Calculated properties

At the HSE06 hybrid DFT level, the (110) surface of Ni2MoGe3 in Pmc21 (9.8 Å film) shows a density of states within about 0.2 eV of the Fermi energy of 0.307 states/eV per atom. At the optB86b-vdW level, CuAu-type LiBi shows a density of states within about 0.2 eV of the Fermi energy of 0.323 states/eV per atom and a mean Fermi velocity ⟨v$_F$⟩ of 13.43 10⁵ m/s. At the HSE06 hybrid DFT level, a neutral Al vacancy ($\mathrm{V_{Al}}$) (site 2 of 2) in Ti$_{12}$NiAl$_3$ in P4/mmm, tetragonal (32-atom cell) shows a density of states within about 0.4 eV of the Fermi energy of 0.849 states/eV per atom. According to r2SCAN meta-GGA, N substituting for C (next to 6 Ti) in Ti3TaGa2C2 in P3m1 (1 in 8) has a substitutional energy of -2.00 eV. According to GGA-PBEsol, Y$_2$Ag$_2$Te$_3$S in Cm, monoclinic has a K$_0$ of 51 GPa. At the HSE06 hybrid DFT level, Ag$_2$Au$_6$Al in Immm, orthorhombic shows a volume of 17.2 Å³ per atom. According to r2SCAN meta-GGA, the neutral Al self-interstitial ($\mathrm{Al_{i}}$) in La$_5$Ru$_3$Al$_2$ in I2$_1$3, cubic (40-atom cell) has a displacement d$_{max}$ of the most displaced host atom of 1.498 Å. At the HSE06 hybrid DFT level, the (11$\bar{2}$0) face of La$_2$PAs in R$\bar{3}$m, rhombohedral (8.5 Å film) (remark: doubtful: this k-mesh is coarse for a metal) shows an electron affinity χ of 3.05 eV. According to GGA-PBEsol, CaIn$_2$SnBi$_2$ in Pmc2$_1$, orthorhombic has an enthalpy of formation of -0.24 eV atom⁻¹. According to r2SCAN meta-GGA, ZrTa$_4$C$_3$ in P6$_3$/mmc, hexagonal has an enthalpy of formation of -0.60 eV atom⁻¹. According to r2SCAN meta-GGA, a substitutional Nb impurity at the Si site ($\mathrm{Nb_{Si}}$) in orthorhombic MgSiN$_2$ in Pna2$_1$, orthorhombic (1 in 8) (remark: doubtful: differences from other cells or methods may come from unequal k-meshes, smearings or other settings) has a largest atomic spin magnetic moment of 0.481 μ_B. According to HSE06 hybrid DFT, Mo$_2$As$_2$P in Imm2, orthorhombic has a calculated band gap of 0.00 eV. At the r2SCAN meta-GGA level, Sr$_2$Ca$_2$La$_4$In$_7$Sn in R$\bar{3}$m, rhombohedral (far pair) shows a minimum distance between the two tin atoms of 6.761 Å. According to r2SCAN meta-GGA, the (110) face of PtNi$_2$CuAl$_4$ in P4mm, tetragonal (10.3 Å film) has a density of states within about 0.2 eV of the Fermi energy of 0.356 states/eV per atom. According to HSE06 hybrid DFT, the (110) face of ScHfAg$_4$ in P4/mmm, tetragonal (9.9 Å film) has a calculated band gap of 0.00 eV. According to HSE06 hybrid DFT, a substitutional Rh impurity at the Cu site ($\mathrm{Rh_{Cu}}$) in BaCu$_2$O$_2$ in I4$_1$/amd, tetragonal (1 in 12) (remark: doubtful) has a calculated maximum bandgap in the neighbourhood of the Fermi energy of 1.485 eV. At the HISS level, a substitutional Mn impurity at the Mo site ($\mathrm{Mn_{Mo}}$) in NbMoSi in P$\bar{6}$2m, hexagonal (11.1% Mn) shows a density of states within about 0.4 eV of the Fermi energy of 0.242 states/eV per atom. According to r2SCAN meta-GGA, Sr4SnSiO8 in F222 has a calculated band gap of 3.28 eV. According to r2SCAN meta-GGA, the (100) face of Sn$_3$Ge$_4$ in C2/m, monoclinic (14.1 Å film, hydrogen-capped) has a γ (relative to bulk and molecular H$_2$) of 0.411 J m-2. According to HSEsol, a thin film exposing the (001) face of ZrMnGe (about 14 Å thick (on the ordered crystal's own axes), with Ti for the outermost Zr) has a work function Φ of 4.38 eV. According to HISS, CaZrSi$_2$O$_7$ in C2, monoclinic has a calculated maximum bandgap in the neighbourhood of the Fermi energy of 7.597 eV and a calculated HOMO-LUMO gap of 7.597 eV. According to HISS, the (001) surface of TiNb2Mo6 in P-1 (15.1 Å film) has a density of states within about 0.2 eV of the Fermi energy of 0.562 states/eV per atom. According to HSEsol, the (100) face of GeO$_2$ in Pna2$_1$, orthorhombic (5.2 Å film) (remark: doubtful: it includes the strain energy of another functional's geometry) has a surface formation energy of 0.64 J m-2. At the r2SCAN+rVV10+SOC level, the (110) face of Au$_2$Ag$_8$In in C2/m, monoclinic (7.9 Å film) (remark: doubtful) shows a density of states within about 0.2 eV of the Fermi energy of 0.334 states/eV per atom.